First-principles data

Formula & Space group & Method & Result & measured \\
\hline
monoclinic iron palladium arsenide (Fe$_{3}$PdAs$_{8}$) & P2/m & DFT-r2SCAN & average partial charge on iron by Bader partitioning 0.35 e; average partial charge on palladium by Bader partitioning -0.10 e; average partial charge on arsenic by Bader partitioning -0.12 e & - \\
monoclinic rubidium gallium bromide (RbGa$_{3}$Br$_{8}$) & C2/m & r2SCAN+rVV10 & m$_{e}$* along b 0.69 mₑ; m$_{e}$* at 13° from [101] 1.8 mₑ; m$_{e}$* at 14° from [10$\bar{1}$] 11 mₑ & - \\
monoclinic calcium bismuth indium oxide (Ca$_{2}$BiInO$_{6}$) & P2$_{1}$/c & DFT-r2SCAN & m$_{e}$* along b 0.47 mₑ; conduction-band effective mass at 5° from the normal to the (001) plane 0.52 mₑ; effective mass m$_{n}$* for electrons 5° away from the a axis 0.60 mₑ & - \\
hexagonal Y$_{3}$Mg$_{2}$Cu$_{3}$ intermetallic & P6$_{3}$/mcm & DFT-r2SCAN & formation energy per atom -0.19 eV per atom & - \\
monoclinic magnesium manganese indium chloride (MgMnInCl$_{5}$) & C2/c & r2SCAN+U+rVV10 & V/N 26.0 Å³ per atom & - \\
monoclinic Cr1 F10 Sb1 & P2$_{1}$/c & r2SCAN+U+rVV10 & hole effective mass m$_{h}$* at 20° to the [101] axis 24 mₑ; b-axis hole effective mass 31 mₑ & - \\
trigonal Rh$_{2}$Pt intermetallic & P$\bar{3}$m1 & DFT-r2SCAN & optical absorption per unit volume of a small spherical particle in water between 400 and 700 nm 7.2 μm²/μm³; optical absorption per unit volume of a small spherical particle in water between 700 and 1350 nm 1.4 μm²/μm³ & - \\
tetragonal LaMg$_{2}$Sn intermetallic & P4/mmm & DFT-r2SCAN & R(450 nm) 54 %; R(550 nm) 61 %; R(633 nm) 62 %; R(650 nm) 61 % & - \\
orthorhombic MgZr$_{5}$Zn$_{6}$ intermetallic & Immm & DFT-r2SCAN & plasma frequency ω$_{p}$ 2.50 eV; √⟨v_F²⟩ 2.96 ×10⁵ m/s; ρ·λ 24.7 ×10⁻¹⁶ Ω m²; smallest intraband plasma frequency 1.99 eV; plasma frequency along the direction where it is highest 2.98 eV; ρλ product along the best axis 18.0 ×10⁻¹⁶ Ω m² & - \\
Ag5AuTe6 & P-1 & r2SCAN+rVV10 & average volume of silver atoms by Bader partitioning 21.2 Å^3; average volume of gold atoms by Bader partitioning 23.9 Å^3; average volume of tellurium atoms by Bader partitioning 30.4 Å^3 & - \\
rhombohedral barium beryllium manganese chloride (BaBe$_{2}$MnCl$_{8}$) & R$\bar{3}$ & r2SCAN+U & average electron effective mass 7.70 mₑ & - \\
tetragonal Sc$_{4}$MnZn$_{3}$ intermetallic & P4/mmm & DFT-r2SCAN & R(450 nm) 44 %; R(550 nm) 43 %; R(633 nm) 46 %; R(650 nm) 46 % & - \\
monoclinic C$_{7}$H$_{4}$CoO$_{2}$S & C2/c & r2SCAN+rVV10 & O 2p electron count per atom (filled states) 4.7; DOS-weighted average of E − E$_{VBM}$ over occupied O 2p states -5.23 eV; S 3p electron count per atom (filled states) 4.4; DOS-weighted average of E − E$_{VBM}$ over occupied S 3p states -3.37 eV & - \\
orthorhombic Fe$_{3}$PdPt$_{2}$ intermetallic & Imma & DFT-r2SCAN & Fe-site μ$_{spin}$ magnitude (incl. SOC) 3.27 Bohr magnetons; Pd-site μ$_{spin}$ magnitude (incl. SOC) 0.36 Bohr magnetons; Pt-site μ$_{spin}$ magnitude (incl. SOC) 0.41 Bohr magnetons; total spin mag. moment incl. SO coupling 10.59 μB per formula unit & - \\
PuPd & Pnma & DFT-r2SCAN & palladium electric field gradient (V$_{zz}$) 5.92 ×10²¹ V/m²; asymmetry parameter η of the Pd EFG tensor 0.41; Pd NQCC (absolute value) 94.4 MHz; highest pure quadrupole resonance frequency of palladium 27.5 MHz & - \\
monoclinic YPdZn intermetallic & C2/m & DFT-r2SCAN & R(450 nm) 45 %; R(550 nm) 57 %; R(633 nm) 68 %; R(650 nm) 69 % & - \\
rhombohedral Cl1 F1 I1 Np1 & R3m & r2SCAN+rVV10 & neptunium site moment 3.50 Bohr magnetons & - \\
orthorhombic Cm$_{2}$WN$_{4}$ & Fddd & DFT-HSE06 & calculated minimum direct band gap 2.04 eV; calculated band gap in the presence of spin-orbit coupling 1.82 eV & - \\
LaScMg2Ag4 & R-3m & DFT-r2SCAN & average partial charge on lanthanum by Bader partitioning 1.45 e; average partial charge on scandium by Bader partitioning 1.53 e; average partial charge on magnesium by Bader partitioning 1.44 e; average partial charge on silver by Bader partitioning -1.47 e & - \\
Mo2NiB2 & P4/mbm & DFT-r2SCAN & modulus of elasticity in shear 163 GPa; Young's modulus (Y) 417 GPa; Poisson's coefficient ν 0.28; ρ 8.80 g/cm^3; K 312 GPa; universal anisotropy factor A$_{U}$ 0.88 & Mo2NiB2 (Immm): density = 8.836 g/cm³ \\
hexagonal titanium nickel indium nitride (Ti$_{4}$NiInN$_{2}$) & P$\bar{6}$m2 & DFT-r2SCAN & imaginary part of the interband dielectric function at 0.5 eV 50; imaginary part of the interband dielectric function at 0.75 eV 38; imaginary part of the interband dielectric function at 1 eV 34; imaginary part of the interband dielectric function at 1.25 eV 30; imaginary part of the interband dielectric function at 1.5 eV 30; imaginary part of the interband dielectric function at 2 eV 23 & - \\
rhombohedral Y$_{3}$Rh$_{4}$In intermetallic & R$\bar{3}$m & DFT-r2SCAN & average partial charge on yttrium by Bader partitioning 1.62 e; average partial charge on rhodium by Bader partitioning -1.29 e; average partial charge on indium by Bader partitioning 0.30 e & - \\
Nb5B2S2 & Cmce & DFT-r2SCAN & average partial charge on niobium by Bader partitioning 1.07 e; average partial charge on boron by Bader partitioning -1.31 e; average partial charge on sulfur by Bader partitioning -1.37 e & - \\
LiNb10O18 & P21/c & DFT-r2SCAN & elastic modulus c$_{11}$ 318 GPa; elastic modulus c$_{12}$ 132 GPa; elastic modulus c$_{13}$ 127 GPa; elastic modulus c$_{22}$ 192 GPa; elastic modulus c$_{23}$ 133 GPa; elastic modulus c$_{33}$ 288 GPa & - \\
orthorhombic zirconium iridium boride (ZrIrB$_{4}$) & Pbam & DFT-r2SCAN & free-carrier plasma energy without interband screening 3.24 eV; smallest principal Drude plasma energy ħω_p 3.10 eV; energy of the lowest plasmon mode 22.35 eV; total solar absorptance of an opaque surface 44 %; fraction of daylight transmitted by a 10-nm-thick film 28 %; width of the hyperbolic region 0.00 eV & - \\
Rb2DyBiSe4 & P2/m & r2SCAN+rVV10 & hole eff. mass (a direction) 0.36 mₑ; b-axis hole effective mass 2.0 mₑ; hole effective mass perpendicular to the ab plane 5.2 mₑ & - \\
monoclinic Ba2 H1 I1 O1 & C2/m & r2SCAN+rVV10 shifted to the HSE06 gap & energy at which direct absorption first reaches 1 per micrometre 4.58 eV; calculated excess of the optical onset over the energy gap 0.46 eV; energy at which direct absorption first reaches 10 per micrometre 5.02 eV; coefficient of direct absorption for 589 nm light 0.00 per μm; ideal PCE at 0.5 μm absorber thickness (direct transitions only) 0.0 % & - \\
rhombohedral Sc$_{4}$Au$_{3}$Sn intermetallic & R$\bar{3}$m & DFT-r2SCAN & optical absorption per unit volume of a small spherical particle in water between 400 and 700 nm 16 μm²/μm³; optical absorption per unit volume of a small spherical particle in water between 700 and 1350 nm 11 μm²/μm³ & - \\
monoclinic Ba$_{3}$Mg$_{2}$In$_{4}$ intermetallic & C2/m & DFT-r2SCAN & width of the hyperbolic region 0.00 eV; absorptive part ε$_{2}$ of the interband dielectric function averaged from 800 to 2500 nm 26 & - \\
monoclinic sodium actinium iridium oxide (Na$_{2}$AcIrO$_{6}$) & P2$_{1}$/c & DFT-r2SCAN & average volume of sodium atoms by Bader partitioning 8.4 Å^3; average volume of actinium atoms by Bader partitioning 22.3 Å^3; average volume of iridium atoms by Bader partitioning 10.1 Å^3; average volume of oxygen atoms by Bader partitioning 14.9 Å^3 & - \\
orthorhombic As1 Ba1 Cs1 S4 & Pnma & r2SCAN+rVV10 & As 4p electron count per atom (filled states) 2.8; S 3p electron count per atom (filled states) 4.9; DOS-weighted average of E − E$_{VBM}$ over occupied S 3p states -1.75 eV & - \\
RaSrPdO2F2 & I4mm & DFT-r2SCAN & Pd 4d electron count per atom (filled states) 8.6; occupied Pd 4d band center relative to the Fermi level -2.46 eV; O 2p electron count per atom (filled states) 5.1; occupied O 2p band center relative to the Fermi level -2.69 eV; F 2p electron count per atom (filled states) 5.8; occupied F 2p band center relative to the Fermi level -4.16 eV & - \\